Task: estimate the r2SCAN on HSE06 geometries result for N on O's site next to Nb on Zr's site in monoclinic ZrO2 [P21/c] (charge -1, spin 1/2, on the O site with 4 Zr at a mean 2.21 Å, about C1 symmetry, nucleus: Nb with 6 O at 2.03 to 2.28 Å and 1 N at 2.04 Å, part of the defect and with the most spin) (remark: transition-metal guests' couplings missed their lab check; much of the isotropic part may be the PAW potential's error; the PAW potential put a test molecule's isotropic part far off; the orbital term is left out, and may be large; in a test radical the isotropic part was over 25% off the all-electron value).
Answer: ⁹³Nb Fermi contact hyperfine coupling a_iso -276 MHz

Task: estimate the r2SCAN on HSE06 geometries result for Nb on Hf's site next to interstitial F in monoclinic HfO2 [P21/c] (charge +1, spin 1/2, about C1 symmetry, nucleus: Nb with 7 O at 1.90 to 2.28 Å, part of the defect, 3.88 Å from the atom with the most spin) (remark: transition-metal guests' couplings missed their lab check; in a test radical the isotropic part was over 25% off the all-electron value).
Answer: ⁹³Nb Fermi contact hyperfine coupling a_iso 0.88 MHz and anisotropic hyperfine constant b of ⁹³Nb (A∥ = a + 2b) 0.32 MHz